Simulation summary

Calculations on W7S30 (space group P1, no. 1) with HSE06+D3 yield a computed bandgap energy of 2.55 eV.
Calculations on CaHg2Cl6 (space group P42/mnm, no. 136) with HSE06 yield a computed Eg^dir of 3.19 eV.
With r2SCAN, we obtain for KGdRu3Si2As (space group P4/nmm, no. 129) a mean atomic volume of 21.8 Å3/atom.
Calculations on Ti13Ta2NbN16 (space group P4/mmm, no. 123) with r2SCAN yield a mass density of 6.94 g/cm³, a signed distance to the hull of all other phases (positive above) of 53 meV atom⁻¹, an atomization energy per atom of 6.78 eV atom⁻¹ and an electronic density of states at the Fermi level N(EF) of 0.42 per eV per atom.
With r2SCAN, we obtain for Sr5O4Te (space group Cmmm, no. 65) a mean atomic volume of 22.4 Å3/atom.
With r2SCAN, we obtain for Ho3Cu3AlSi2(312) (space group Cmc21, no. 36) (remark: perhaps lowered by a distortion) a specific surface energy of 1.32 J m-2.
With r2SCAN+rVV10, we obtain for AgBiS2 (silver bismuth disulfide) (space group Pnma, no. 62) a mass density of 6.44 g/cm³ and an atomization energy per atom of 3.26 eV atom⁻¹. When AgBiS2 (matildite, P-3m1) is measured, the density is 7.07 g/cm³.
With HSE06, we obtain for ZnS (space group Cmcm) a computed bandgap energy of 3.33 eV. Measurements on ZnS (sphalerite, F-43m) find a band gap of 3.6 eV (at Γ).
With r2SCAN, we obtain for ScCoGe (space group I4/mmm, no. 139) (remark: the magnetic order is undecided) a magnetic moment of 0.25 μB/atom.
With r2SCAN, we obtain for Ba2Ti3TaAs4O2 (space group Pmmm, no. 47) (remark: the magnetic order is undecided) a magnetic moment of 0.00 μB/atom.
With r2SCAN, we obtain for TiCoSn (space group F-43m, no. 216) a magnetic moment of 0.00 μB/atom. Experimentally, it has a saturation moment per atom of 0.119 μB (C1_b half-Heusler).
With r2SCAN+rVV10, we obtain for LiCa2IBr2ClF(01-1) (space group P1, no. 1) a specific surface energy of 0.13 J m-2.
Calculations on Cs2La3BiTe4 (space group Immm, no. 71) with r2SCAN+rVV10 yield a magnetic moment of 0.00 μB/atom.
With r2SCAN+rVV10, we obtain for SrCaHf2O6 (space group P42mc, no. 105) a magnetic moment of 0.00 μB/atom.
With band alignment (HSE06, as a correction to r2SCAN), we obtain for SrGe4O9(10-10) (space group P321, no. 150) (remark: a learned potential puts a cut that couldn't be used 0.25 J/m² lower) a ΔEc relative to GaAs (HSE06) of -0.01 eV, an Ev(GaAs) − Ev at the HSE06 level of 3.88 eV and a limiting energy barrier from GaAs at the lowest-energy facet with the HSE06 hybrid functional of -0.01 eV.
With r2SCAN, we obtain for the (001) surface of CaMg2Pt (space group Pnma) a specific surface energy of 0.84 J m-2.
With r2SCAN, we obtain for a (210)-oriented surface of KHfO(AsO4) (space group Pna21, no. 33) a specific surface energy of 1.04 J m-2.
Calculations on Co5Ir (space group P-3m1) with r2SCAN yield a computed bandgap energy of 0.00 eV.
Calculations on Cr12Ge6O27Cl4F2 (space group C2, no. 5) with r2SCAN+U+rVV10 yield a maximum on-site magnetic moment of 2.41 μB, a μ_0M_s of 0.00 T and a lowest energy among non-FM spin configurations, referenced to FM of -82 meV per magnetic atom.
With r2SCAN, we obtain for Mg3ZnO4 (space group I4/mmm, no. 139) an enthalpy of formation of -2.64 eV atom⁻¹.
Calculations on Ag8As (space group I4/mmm, no. 139) with r2SCAN yield an enthalpy of formation of 0.05 eV atom⁻¹.
With r2SCAN, we obtain for a neutral In vacancy in TlInSe2 (space group R-3m) a net magnetic moment of the vacancy supercell relative to the pristine supercell of 0.00 μB.
Calculations on Mg2PtGa3 (space group Cmcm, no. 63) with r2SCAN yield a modulus of rigidity of 26 GPa and a Young's modulus E of 71 GPa.
Calculations on Co3Ni2Ga4Ge2 (space group Immm, no. 71) with r2SCAN yield a K0 of 153 GPa.